{"compound": "aluminium nitride", "space_group": "P63mc", "system": "Al-site Ti at a c-type TSD, b = [0001], line direction [0001], lowest-energy core found, one defect every 10.0 Å along the line", "method": "r2SCAN", "remark": "this method missed its lab check in Si", "defect–dislocation interaction energy at EF = Eg/2 above the VBM, attraction counted as positive, charge 0 at the core and +1 in bulk [eV]": 1.28, "binding energy to the dislocation in charge state +1 (positive = attractive) [eV]": 1.22, "binding energy to the dislocation in charge state 0 (positive = attractive) [eV]": 2.05, "binding energy to the dislocation in charge state -1 (positive = attractive) [eV]": 3.74}
{"compound": "amorphous In-Ga-Zn oxide (In:Ga:Zn = 2:3:1)", "system": "O atom (bonded to 1 In and 2 Ga; 3.21 Å from the defect) at an O vacancy (charge +2; the missing O was bonded to 2 Ga and 1 Zn; nearest metals Ga at 2.0 Å, Zn at 2.1 Å, Zn at 2.7 Å, Ga at 3.2 Å and Ga at 3.2 Å)", "method": "r2SCAN", "remark": "not checked against measurements; a learned potential made the glass; includes a lasting rearrangement of the glass; without the cell's charged background, about 0.2 eV higher per unit of positive charge; with the core hole its sign may differ", "initial-state oxygen 1s core-electron binding energy minus its mean value in the film without defects [eV]": 0.44, "initial-state O 1s core-level shift (CLS) from the same atom's binding energy in the pristine structure [eV]": 0.24}
{"compound": "surface-hydroxylated m-HfO2(-111) (2.3 OH_t and 2.3 OH_br per nm²)", "system": "surface Hf atom (bonded to 6 O, and to N of the adsorbate; 1.5 Å below the adsorbate-free surface's top heavy atom; one of 2 alike) beside intact adsorbed Sn(NMe2)4, surface concentration Γ = 0.76 nm⁻²", "method": "PBEsol ΔSCF on r2SCAN+rVV10 geometries", "remark": "its lab check passed, but had no case like this; at best metastable, as a reacted form is lower; less sure for a transition metal in a compound", "Hf 4f7/2 core-level shift with respect to the substrate line [eV]": -0.04}
{"compound": "reaction 2 Ni(tmeda)Cl2(g) + 13/3 Al(CH3)3(g) → Ni2Al3(s) + 4/3 AlCl3(g) + 2 tmeda(g) + 13/4 C2H4(g) + 13/2 CH4(g)", "system": "tmeda: tetramethylethylenediamine", "method": "ωB97M-V with measured sublimation enthalpies and rev-vdW-DF2's formation energy of the solid", "remark": "this method missed its lab check", "ΔrH(298 K) [eV]": -5.09}
{"compound": "α-cristobalite SiO2(101) with 4.9 single silanols per nm²", "system": "band of the O-H stretch of weakly hydrogen-bonded OH bonded to Si (the lower in wavenumber of 2 such; one mode per cell) at the reacting site before the step O-HfBr3* + H → O-HfBr2* + HBr (earlier: HfBr4 binds at O-H and loses Br as HBr), 1.6 nm² cell", "method": "rev-vdW-DF2", "remark": "such values missed their lab check in r2SCAN+rVV10", "wave number (harmonic) [1/cm]": 3478}
{"compound": "Ga dangling bond with N_3 back-bonding and an added H, near the Si3N4/GaN interface on the polar faces", "system": "0.6 Å deep in GaN, interface 1, Ga-face (0001) GaN/Si3N4", "method": "HISS", "remark": "one site in one model; one charge is only metastable; a lower structure may be missing; the passivant doesn't stay bonded at the defect; a form with H as a separate proton is probably lower; the defect moves or rebonds away from this site; the same calculation in HSE06 missed its lab check", "E(0/-1) − EV, with EV of GaN [eV]": 5.94}
{"compound": "zinc-blende-structure ZnS(110) with one H2S on each top Zn, two intact for every one split into SH and H", "system": "reaction S-H* + AlMe3 → S-AlMe2* + CH4 (first ligand exchange), in-plane supercell area 1.22 nm²", "method": "rev-vdW-DF2//r2SCAN+rVV10", "remark": "not checked against measurements; the reference surface relaxed to a lower form", "E_ads of the unreacted molecule (negative = bound) [eV]": -0.86, "energy of reaction between isolated reactants and isolated products [eV]": -2.33, "energy of reaction from isolated reactants to adsorbed products, before any product desorbs [eV]": -2.50, "desorption energy of the volatile product [eV]": 0.16}
{"compound": "Re(0001) with 8.6 F per nm² on its terrace", "system": "etch step *ReF4 + *F → ReF5(g) (the Re is an adatom, and takes F from the terrace), 1.05 nm² cell", "method": "RPBE//r2SCAN+rVV10", "remark": "not checked against measurements; the reference surface relaxed to a lower form; the surface rearranged as it relaxed", "energy barrier [eV]": 0.55, "backward barrier from the adsorbed product state [eV]": 0.46}